Simulation summary

PET-OMat-S (machine-learned potential) gives Cd substituting for Mg in Mg2VBr6 [P-31m] (1 in 6) a substitution energy of 1.89 eV. PBEsol predicts that fluorine at the oxygen position in ordered Mg$_{0.5}$Zn$_{0.5}$O [R-3m, rhombohedral] (-1.5% (0001) biaxial strain ({111} of the parent cubic lattice), 1 out of 26 replaced) has a substitution energy of 1.19 eV. PBEsol gives tin at the aluminum position in Al2 Ru1 [P4/mmm, tetragonal] (1/16 substitution) (remark: doubtful) a substitution energy of 0.79 eV. PW91 gives cerium at the silicon position (site 1 of 4) in Ge1 N4 Si2 [Pm, monoclinic] (1/8 substitution) (remark: doubtful: it includes the strain energy of another functional's geometry) a substitution energy of 2.74 eV. PBEsol gives chlorine at the bromine position in Br1 Cu2 Se1 [R3m, rhombohedral] (1/7 substitution) a substitution energy of -0.12 eV. PET-OMAD-S (machine-learned potential) predicts that vanadium at the hafnium position in C15 HfW$_2$ (1/8 substitution) has a substitution energy of 1.70 eV. PBEsol gives sulfur at the boron position in B2 C2 Y1 [P4/mbm, tetragonal] (1/16 substitution) a substitution energy of 4.14 eV. r2SCAN+rVV10 predicts that lead at the germanium position in a sheet of Ge1 Se1 (1/16 substitution) (remark: doubtful: it includes the strain energy of another functional's geometry) has a substitution energy of -0.76 eV. SevenNet-0 (machine-learned potential) predicts that silicon at the gallium position in ordered Ga$_{0.25}$Sc$_{0.75}$N [Pmm2, orthorhombic] (1/4 substitution) has a substitution energy of -1.32 eV. PBE predicts that cadmium at the indium position in As1 Ga2 In1 Sb2 [I-4m2, tetragonal] (1/5 substitution) (remark: doubtful: it includes the strain energy of another functional's geometry) has a substitution energy of 0.43 eV. LDA predicts that silicon at the antimony position (site 5 of 5) in Bi1 Sb5 Se3 Te6 [P1, triclinic] (1/10 substitution) has a substitution energy of 0.83 eV. SCAN gives tin at the aluminum position in Al1 Cu6 Ir1 [R-3m, rhombohedral] (1/4 substitution) (remark: doubtful: it includes the strain energy of another functional's geometry) a substitution energy of 1.39 eV. r2SCAN predicts that germanium at the phosphorus position in Ga4 N3 P1 [P3m1, trigonal] (1/4 substitution) (remark: doubtful: it includes the strain energy of another functional's geometry) has a substitution energy of 1.32 eV. r2SCAN+D3(BJ) gives Te substituting for Se (site 2 of 2) in WSSe [P-6m2] (1 in 16) a substitution energy of 1.04 eV. PBEsol gives bismuth at the tin position in Si5 Sn1 [P2/m, monoclinic] (1/4 substitution) (remark: doubtful: it includes the strain energy of another functional's geometry) a substitution energy of 0.87 eV. MACE-MPA-0 (machine-learned potential) predicts that tellurium at the iodine position in H3 I1 Sr2 [P-3m1, trigonal] (1/4 substitution) has a substitution energy of 0.57 eV.